Simulation summary

formula	symmetry	case	theory	remark	result
ZrCl4 adsorbed on a free monolayer of h-BN	-	coverage 0.74 per nm², intact	r2SCAN+rVV10	not checked against measurements	adsorption energy (negative if bound) -0.41 eV
CC(C)O(ads) on Ru(10$\bar{1}$5)	-	-	rev-vdW-DF2	-	net Bader charge on the adsorbate -1.43 e; work function change on adsorption (one adsorbate per 1.35 nm²) 0.17 eV; highest harmonic wavenumber of the adsorbate 1166 cm-1
the gas-phase ion-pair formation e⁻ + NiHCl → NiH⁺ + Cl⁻ + e⁻	-	-	CCSD(T)//ωB97X-D3(BJ)	not checked against measurements	thermochemical threshold energy at 0 K 8.44 eV
amorphous 1:2:1 indium-gallium-zinc oxide	-	In atom (with a share of the trapped electrons; neighbours O at 2.22, 2.23 and 2.45 Å; nearest metal Ga at 2.95 Å; 2.9 Å from the defect) at interstitial H (charge -1; as a hydroxyl; nearest metals Ga at 2.3 Å, In at 2.5 Å, Ga at 2.6 Å, In at 2.8 Å and Ga at 2.9 Å)	r²SCAN	such values missed their lab check, which had only other elements; a learned potential made the glass; it may ionize in a larger cell; metals trap two of the electrons, and in HSE06 such forms are almost never as stable as charge +1; includes a lasting rearrangement of the glass	quadrupole coupling C_Q of ¹¹⁵In 249 MHz; field-gradient asymmetry η 0.48
SiH2I adsorbed on Si-terminated Mo3Si(110)	-	-	optB88-vdW//rev-vdW-DF2	the same calculation in rev-vdW-DF2 missed its lab check; some starts fell apart, so it may be short-lived	formation energy (against SiH4(g), HI(g) and H2(g)) -2.01 eV
a-SiO$_2$ slab with 4.1 surface OH per nm²	-	reaction WF6 → WF5* + F* at a full inhibitor layer of (dimethylamino)trimethylsilane (bound by SiMe3(NMe2) + H* → SiC3H9* + C2H7N; 2.8 per nm²), less one molecule per cell,, 1.45 nm² supercell, gas pressure 10 Pa	transition-state theory on HSE06-D3(BJ)//r2SCAN+rVV10	not checked against measurements; an unconfirmed saddle; one patch of a glass that a learned potential made; the slab has a lower form; with estimated vibrations	log10 of the rate constant of the reaction from the adsorbed state in s⁻¹ (400 °C) 5.4
Si	-	substitutional nickel atom (NiSi), spin magnetic moments of 1 and 2 μB in charge states -1 and -2, respectively	HSE06	the spin is unsure; the carrier changes its orbital on the way; such barriers missed their lab check, and real ones can be far lower	classical capture barrier from the configuration-coordinate curves (electron capture at charge -1) 0.00 eV; Marcus capture barrier (electron capture at charge -1) 0.00 eV; Marcus capture barrier (hole capture at charge -2) 1.53 eV
3-layer stack of WSi2N4 in AbBcBbA BcCaCcB AbBcBbA stacking	-	stacking sequence read from the bottom up, capital letters denote anions	optB86b-vdW	not checked against measurements	mean electrostatic potential at layer 2's atoms minus layer 1's (from the bottom) 138.4 mV; mean electrostatic potential at layer 3's atoms minus layer 2's (from the bottom) -138.4 mV
layered hexagonal (held flat) ZnO	-	clamped to the wurtzite phase's (0001) plane at +2% biaxial strain	PBEsol	not checked against measurements	lattice constant a 3.294 Å; lattice constant c 4.730 Å
LaF$_3$(0001)	-	ligand transfer F* + SiCl(CH3)3 → Cl* + SiF(CH3)3, which hands Cl to a top La atom (originally bonded to 9 F), lateral cell area of 1.33 nm²	HSE06-D3(BJ)//r2SCAN+rVV10	r2SCAN+rVV10 missed its lab check on barriers	activation barrier (from the adsorbed state) 0.74 eV; transition-state energy (relative to the separated reactants) 0.04 eV; reverse barrier (from the adsorbed products) 0.44 eV
N2O adsorbed on bare NiAl(110)	-	coverage 1.08 per nm², intact	vdW-DF2	at best metastable, as a reacted form is lower in r2SCAN+rVV10	shortest bond from adsorbate O to surface Al 1.83 Å
a-Si$_3$N$_4$ with 4.3 NH$_2$/nm² and 4.3 NH/nm²	-	reaction N-H* + BuCCH → N-(BuCCH·H)* (BuCCH = 1-hexyne), 1.16 nm² supercell, gas pressure 10 Pa	transition-state theory on r2SCAN+rVV10	this method missed its lab check on sticking probabilities; its edge-sharing tetrahedra may be unusually reactive; one patch of a glass that a learned potential made; the slab has a lower form; with estimated vibrations	log10 of the net rate per site in s⁻¹, ignoring competing reactions (150 °C) -13.9; log10 of the net rate per site in s⁻¹, ignoring competing reactions (250 °C) -11.5; log10 of the net rate per site in s⁻¹, ignoring competing reactions (350 °C) -9.9; log10 of the net rate per site in s⁻¹, ignoring competing reactions (450 °C) -8.7
clean TiN(100) slab	-	I atom (bonded to Ti of the surface; one of 2 alike) of intact adsorbed SiH2I2, surface concentration Γ = 0.86 nm⁻²	r2SCAN on r2SCAN+rVV10 geometries	partly dissociated, with a bond stretched by over 18%	Bader charge of I (ground state) -0.57 e; Bader charge of I (with the core hole, counting its charge) 0.01 e; adsorbate's gain of Bader electrons with the core hole (which overstates the charge transfer) 0.48
zirconium phosphide (ZrP)	Fm$\bar{3}$m, cubic	-	RPBE	not checked against measurements	ballistic conductance per area (across the (001) plane) 0.683 ×10¹⁵ S/m²; ballistic conductance per area (across the (110) plane) 0.781 ×10¹⁵ S/m²; ballistic conductance per area (across the (111) plane) 0.827 ×10¹⁵ S/m²; ballistic conductance per area (mean over all planes) 0.776 ×10¹⁵ S/m²
CoCp(CO)2 adsorbed on Ge(100)-(2×1), with one Cl on each dimer atom	-	molecularly adsorbed at 0.78 per nm²	rev-vdW-DF2//r2SCAN+rVV10	not checked against measurements	adsorption energy (negative if bound) -0.42 eV
GaAs (space group F-43m) doped with Si to 1.4×10²¹ cm⁻³ (6.25% substitution of As)	-	without spin-orbit coupling, periodic arrangement of neutral dopant atoms, undoped bulk r2SCAN cell dimensions	LAK on r2SCAN geometries	not checked against measurements	Fermi level below the valence band edge 0.316 eV; Fermi level below the conduction band edge 1.722 eV